DFT results

rev-vdW-DF2 run on Ge in place of one Rh atom in the top plane of the Rh(110) surface finished: Ge z-coordinate relative to the top atoms of the clean slab (positive towards vacuum) = -0.01 Å, off-site displacement of Ge = 0.01 Å, nearest-neighbor Ge–Rh distance = 2.61 Å, Bader charge of the germanium atom = 0.34 e, maximum atomic displacement d_max in the host = 0.04 Å
rev-vdW-DF2 run on one Ge atom filling a single Al vacancy 2.1 Å beneath the Al/Co-terminated (110) facet of CoAl finished: Ge z-coordinate relative to the top atoms of the clean slab (positive towards vacuum) = -2.12 Å, off-site displacement of Ge = 0.00 Å, nearest-neighbor Ge–Co distance = 2.34 Å, Bader charge of the germanium atom = 0.01 e, maximum atomic displacement d_max in the host = 0.08 Å
rev-vdW-DF2 run on substitutional Ge impurity at a lattice site 2.3 Å beneath the (10-11) surface of Ru finished: Ge z-coordinate relative to the top atoms of the clean slab (positive towards vacuum) = -2.30 Å, off-site displacement of Ge = 0.03 Å, nearest-neighbor Ge–Ru distance = 2.61 Å, Bader charge of the germanium atom = 0.33 e, maximum atomic displacement d_max in the host = 0.05 Å
rev-vdW-DF2 run on Ge_Si in NiSi(111) (Ni/Si-terminated, site depth 0.3 Å), indices refer to a cell with b < a < c finished: Ge z-coordinate relative to the top atoms of the clean slab (positive towards vacuum) = -0.11 Å, off-site displacement of Ge = 0.17 Å, nearest-neighbor Ge–Ni distance = 2.33 Å, nearest-neighbor Ge–Si distance = 2.60 Å, Bader charge of the germanium atom = 0.14 e, maximum atomic displacement d_max in the host = 0.06 Å